DFT results

- As (Cmce): PBE+D3(BJ) DOS within ~0.2 eV of EF 0.088 states/eV per atom